DFT results

DFT-r2SCAN predicts that a substitutional Sb impurity at the Al site (Sb_Al) in sapphire (alumina) (charge +2) (remark: such values missed their lab check) has a mean initial-state O 1s binding energy shift of 3 atoms at 1.9 Å from the defect centre, relative to the pristine crystal of 2.14 eV, a mean initial-state O 1s binding energy shift of 3 atoms at 2.0 Å from the defect centre, relative to the pristine crystal of 1.93 eV and a mean initial-state O 1s binding energy shift of 3 atoms at 3.2 Å from the defect centre, relative to the pristine crystal of 0.85 eV.
DFT-r2SCAN gives a vacancy of Si next to interstitial H in β-Si3N4 in P63/m (charge -3, Cs symmetry, further mode above the host's phonon bands: the only one, largest on an N with 2 Si as neighbours) a wave number within the harmonic approximation of 1284 cm^-1.
a mean-field microkinetic model on RPBE//rev-vdW-DF2 (worse than guessing on published processes) gives thermal ALD of RuAl on Al-terminated RuAl(100) from RuCp2, then Al(N(CH3)2)3, then H2 (doses: 10 Pa for 2 s then 100 Pa for 10 s then 100 Pa for 10 s, with 5 s purges) (remark: this model missed its lab check; the model has no sink for the precursor's carbon, so any that stays limits growth; no growth of RuAl, with solid C favoured; that may be false, as this functional puts deposition too far uphill) a net Al GPC at 100 °C of 0.00 atoms/nm² and a net Ru GPC at 100 °C of 0.00 atoms/nm².
HSE06 on r²SCAN geometries gives an In atom (neighbours O at 2.11, 2.13, 2.16, 2.18 and 2.34 Å; nearest metal Zn at 2.96 Å; 2.08 Å from the defect) with the most spin in its sphere at an O vacancy (charge +1; the missing O was bonded to 3 In and 1 Zn; nearest metals In at 2.1 Å, Zn at 2.2 Å, In at 2.2 Å, In at 2.6 Å and Ga at 3.3 Å) in amorphous In-Ga-Zn oxide (In:Ga:Zn = 2:1:1) (remark: a learned potential made the glass; it may ionize in a larger cell; this form is never the stable one in HSE06) a s-orbital spin population in the atom's PAW sphere of 0.062 electrons, a p spin population ρ_p inside the atom's PAW sphere of 0.038 electrons and a net spin of d character in the atom's projector augmented-wave sphere of 0.008 electrons.
DFT-r2SCAN gives the 10 O atoms (those within 4 Å of the defect) at interstitial H (charge -1; as H on metal; nearest metals Ga at 1.6 Å, Zn at 2.4 Å, Ga at 3.3 Å, Zn at 3.4 Å and Zn at 3.5 Å) in low-density amorphous InGaZnO4 (4.75 g/cm³) (remark: not checked against measurements; a learned potential made the glass; usually not the lowest form at this charge; without the cell's charged background, about 0.2 eV higher per unit of positive charge) an average initial-state O 1s core-level binding energy shift relative to the same atoms in the defect-free structure of -0.14 eV.
DFT-PBEsol predicts that a free-standing (100) slab, 0.52 nm thick, of cobalt (Co) in Fm-3m, no. 225 (3 atomic layers) has a maximum atomic magnetic moment of 1.84 μ_B, an algebraically smallest magnetic moment on any atom (largest moment defined as positive) of 1.59 μ_B and a net total of the atom-resolved magnetic moments (3-atom cell) of 5.27 μ_B.
PBE0-D3(BJ)//ωB97X-D3(BJ) predicts that gaseous MoO2Cl(OH) (name: chloro(hydroxo)dioxomolybdenum) (remark: not checked against measurements) has a vertical ionization potential of 11.55 eV, an adiabatic IE of 11.11 eV, an EA_vert of 1.09 eV, an adiabatic electron affinity E_ea of 2.07 eV and a VDE (anion) of 2.94 eV.
transition-state theory on r²SCAN+rVV10 gives the reaction [CH3O3S]* + Ru(EtCp)2 → EtCp* + [CH3O3S]Ru(EtCp) (Ru(EtCp)2 = bis(ethylcyclopentadienyl)ruthenium) at a full inhibitor layer of methanesulfonic acid (bound by MeSO3H + OH* → CH3SO3* + H2O; 3.4 per nm²), less one molecule per cell, on a-SiO2 with a surface OH coverage of 4.1 per nm² (1.45 nm² cell, gas at 10 Pa) (remark: not checked against measurements; from a constrained structure, not a true saddle; one patch of a glass that a learned potential made; the constraint may raise the top; the slab has a lower form; with estimated vibrations) a log10 of the net rate per site in s⁻¹ at 150 °C, ignoring competing reactions of -40.1, a log10 of the net rate per site in s⁻¹ at 250 °C, ignoring competing reactions of -33.1 and a log10 of the net rate per site in s⁻¹ at 350 °C, ignoring competing reactions of -28.3.
r²SCAN+rVV10 predicts that one Ti atom on a free-standing 1H-MoS2 monolayer with an S tetravacancy, two adjacent sites vacant in both the top and bottom faces (where it lands) (remark: this method missed its lab check) has an atom-to-midplane distance of the sheet of 1.74 Å.
CCSD(T)//ωB97X-D3(BJ) predicts that gaseous RuHCl (name: chlorohydridoruthenium) (remark: not checked against measurements) has a VDE (anion) of 2.32 eV.
PBE0-D3(BJ)//ωB97X-D3(BJ) gives the gas-phase dissociative electron attachment e⁻ + TaO(OMe)3 → TaO(OMe)2⁻ + OCH3 (remark: not checked against measurements) a thermodynamic energy threshold E_thr at 0 K of 3.89 eV.
ωB97X-D3(BJ) gives gaseous MoH2F2⁻ (quartet, anion of: difluorodihydridomolybdenum) (remark: a ground state's spin is unsure) a centre-to-ligand Mo–H distance of 1.729 Å, a centre-to-ligand Mo–F distance of 1.992 Å, a ∠F–Mo–F of 134 °, a smallest ∠(F–Mo–H) of 91 °, a max. bond angle F-Mo-H of 122 ° and a ∠H–Mo–H of 93 °.
detailed balance with unit sticking on RPBE//rev-vdW-DF2 gives CH3NCH2 adsorbed on Hf/N-terminated HfN(100) (remark: the same calculation in rev-vdW-DF2 missed its lab check on binding energies; the program warned about an electronic state) a log10 k_des (s⁻¹) at 200 °C of 3.1, a log10 k_des (s⁻¹) at 300 °C of 5.5 and a log10 k_des (s⁻¹) at 400 °C of 7.2.
r²SCAN-D4/SMD//B3LYP-D4 with no outer waters and a literature proton hydration energy predicts that the aqueous-phase conversion of [As(OH)2(H2O)]⁺ to [As(OH)3] with release of H⁺ (remark: the same calculation in ωB97M-V/SMD missed its lab check; the method's mean absolute error on like measurements is 4.0 log units) has an acid dissociation constant (pKa) at 25 °C of -9.9.
LC-ωPBE-D3(BJ)/SMD//B3LYP-D4 with no outer waters predicts that ligand exchange in water (C2H8N2 + [Cr(H2O)6]³⁺ ⇌ [Cr(C2H8N2)(H2O)4]³⁺ + 2 H2O) (ligand, in any protonation state: ethylenediamine) (remark: the same calculation in ωB97M-V/SMD missed its lab check; the method's mean absolute error on like measurements is 8.8 log units) has a log K for binding at 25 °C of 21.2.
RPBE//rev-vdW-DF2 predicts that adsorbed atomic aluminum on Al/Sc-terminated Al3Sc(111) (1.16 nm² cell) (remark: not checked against measurements; at best metastable in rev-vdW-DF2; lies above a mixture of thinner and denser layers in rev-vdW-DF2) has a mean energy of formation per adsorbate from Al(s) at 15.5 per nm² of 0.03 eV.
harmonic transition-state theory on RPBE//rev-vdW-DF2 predicts that the reaction HBr* → Br* + H* on N/Ti-terminated TiN(100) (remark: no saddle was found on the path; a reactant or product has no intact minimum) has a log10 of the reverse rate constant in s⁻¹ at 300 °C, per site at unit coverages of 2.7.
DFT-HSE06 predicts that the vacancy-N pair (V_Zn–N_O) in zinc oxide (ZnO) (charge +1, spin 1, about C1 symmetry, nucleus: O with 4 Zn at 1.93 to 2.00 Å, 3.18 Å from the atom with the most spin) has a ¹⁷O A-tensor eigenvalue of smallest magnitude of -2.42 MHz, an intermediate-magnitude principal value of the ¹⁷O hyperfine tensor of -2.45 MHz, a largest-magnitude principal value of the ¹⁷O hyperfine tensor of -6.78 MHz and an A_iso^core(¹⁷O) of 1.00 MHz.
DFT (LDA) predicts that the polar Pca2₁ phase of ZrO2 with 9.38 cat.% Ba and compensating vacancies on 4.69% of O sites (stress-free, one quasi-random Zr29Ba3O61 cell) (remark: not checked against measurements; the polar phase is strongly distorted) has an a-axis length of 5.220 Å, a b of 5.076 Å and a c-axis length of 5.130 Å.
r²SCAN+rVV10 predicts that the polar Pca2₁ phase of Hf0.5Zr0.5O2 with 3.12 cat.% Mg and compensating vacancies on 1.56% of O sites ((111) film at +2% biaxial strain, one quasi-random Zr16Hf15MgO63 cell, uniform polarization reversal through the tetragonal structure) has an average anion displacement relative to the cations of 0.490 Å and an effective charge per anion over the polarization reversal path of -1.95 e.
DFT-HSE06 gives O on N's site in a stack of monoclinic ZrO2(010) between TiN(001) electrodes (in the electrode's outer plane at interface 1, at a site bonded to 5 Ti, 9.2×10¹³ per cm²) (remark: one site in one model) a Bader effective charge of the O atom (negative = electrons gained) of -1.44 e.
DFT-r2SCAN gives Ta migration by the vacancy mechanism in monoclinic ZrO2 in P21/c (path: the lowest for long-range travel along one line, on Zr's site, paired with a vacancy of Zr, charge -3) (remark: a rival form or path lies close; it may have changed its form; not checked against measurements) an energy barrier to migration with the cell volume changed hydrostatically by +1.5% of 3.283 eV.
RPBE-D3//r²SCAN+rVV10 predicts that CF2 on the OH/H-terminated Si0.5Ge0.5(100) surface (OH on each dimer's Si, H on its Ge, on alternate sides of the row) (coverage 0.82 per nm², intact) (remark: not checked against measurements; one random arrangement of the alloy; at best metastable, as a reacted form is lower in r2SCAN+rVV10) has an adsorption energy (negative if bound) of -0.51 eV.
RPBE on rescaled r²SCAN geometries predicts that an added oxygen atom in amorphous Ta50Si20N30 (in one cell, at the most stable site, with nearby atoms Ta 2.04, Ta 2.12, Ta 2.13, Ta 2.16 Å away, without zero-point energy) (remark: not checked against measurements; a learned potential made the glass) has a solution energy per atom at the most stable site relative to triplet O2 gas of -2.88 eV.
r²SCAN with spin–orbit coupling + Boltzmann transport with a constant mean free path predicts that Zr5Pb3Sn in P63/mcm (r2SCAN structure) (remark: not checked against measurements) has a transverse Lorentz-force magnetoresistance Δρ/ρ (mean over three axes, B × MFP = 100 T nm) of 4.0 %, a transverse Lorentz-force magnetoresistance Δρ/ρ (mean over three axes, B × MFP = 1000 T nm) of 84 %, an orbital contribution to the longitudinal magnetoresistance at Bλ = 100 T nm, averaged over x, y and z of 1.5 % and an orbital contribution to the longitudinal magnetoresistance at Bλ = 1000 T nm, averaged over x, y and z of 23 %.
one-shot HSE06 on r²SCAN+rVV10 orbitals and geometries gives a free-standing (101) film of 8 cation layers cut from polar orthorhombic (Pca21) HfO2 (polar axis c, with 1 × (O replaced by N on the positive face and H⁺ added on the negative face) per 36 Å² cell) (remark: not checked against measurements; sensitive to the arrangement of H; the k-mesh can miss a band edge) an ionisation energy of the positively polarised face of 7.11 eV, an ionisation energy at the polarisation's negative face of 6.35 eV, an E_vac − E_CBM at the positive polar face of 2.14 eV, an electron affinity χ of the negatively poled surface of 1.38 eV and a computed electronic band gap (counting any surface states) of 4.97 eV.
r²SCAN+rVV10 gives the reaction B-N + H2O → B-OH + H-N of one molecule with one B-N bond in amorphous Si28B24N54C8H10 cell representing SiBCN with 8 at.% H (at one 1.43 Å bond picked as typical, with the attacked B bonded to 3 N, and the leaving N to 3 B at angles of 111° and 123° to the bond) (remark: barely checked against measurements; the glass is a bond-switching model; this glass's gap and easiest reactions may be those of defects; probably about 0.2 eV too low, to judge by coupled cluster on molecules; the attacked bond doesn't fully break) a TS energy (relative to the isolated molecule and bare glass) of 0.91 eV and an activation energy E_a from the lowest-energy pre-reaction state at the bond of 1.64 eV.
RPBE//r²SCAN+rVV10 predicts that the reaction OctSH → SH* + C8H17* (OctSH = 1-octanethiol) on bare Cu(111) surface (1.48 nm² cell) (remark: r2SCAN+rVV10 missed its lab check on barriers) has a reaction barrier from the adsorbed state of 1.08 eV and a ΔE_TS (vs. separated reactants) of 1.61 eV.
r²SCAN with semicore states gives an O atom (bonded to 4 In at 2.07 to 2.21 Å) in amorphous In-Ga oxide (In:Ga = 3:1) (defect-free, quenched sample 1) (remark: such values missed their lab check; a learned potential made the glass) an oxygen-17 quadrupolar coupling C_Q of 1.96 MHz.
r²SCAN+rVV10//rev-vdW-DF2 gives the reaction cyclo[CCHCHCHCHCH]* → cyclo[CCCHCHCHCH]* + H* on Al-terminated Al3Ti(110) (remark: the same calculation in rev-vdW-DF2 missed its lab check) an activation energy from the adsorbed reactant of 0.91 eV.
scalar-relativistic CCSD(T) predicts that a pair of neutral O and F atoms in vacuum (lowest electronic state found, classical scattering by the repulsive part of the potential, by centre-of-mass energy) (remark: not checked against measurements; the basis may hold a barely bound electron too tightly) has a momentum-transfer cross section at 100 eV of 1.33 Å², a momentum-transfer cross section at 300 eV of 0.751 Å², a momentum-transfer cross section at 1000 eV of 0.324 Å² and a momentum-transfer cross section at 3000 eV of 0.114 Å².
ωB97M-V/SMD//B3LYP-D4 gives the first transition state in the aqueous cleavage of the Si-O bond of Si(CH3)(OH)2-OSiH3 (a cluster model of a low-k organosilicate) by HF with HCl (3 further explicit waters, etchant at 1 mol/L, its parts already together, associative path; at this point: Si-F forms and 2 H transfers) a Wiberg bond order between the central Si and the leaving O of 0.74, a net atomic charge of the silicon centre from intrinsic atomic orbitals of 1.81 e, a net atomic charge of the leaving O from IAO population analysis of -1.01 e and a Wiberg bond index of the forming Si–F bond of 0.21.